Simulation summary

1. Cd1 Cu2 Pb1 S3 Se1 [P1]: SevenNet-l3i5 (machine-learned potential) Voigt–Reuss–Hill shear modulus 13.11 GPa, Young's modulus E in the Hill approximation 36.46 GPa, Poisson's ratio (Hill) 0.390, longitudinal wave velocity of the polycrystalline aggregate 3.630 km s⁻¹, transverse sound velocity v_t of the polycrystalline aggregate 1.542 km s⁻¹, Debye temperature Θ_D from the average sound velocity 181.4 K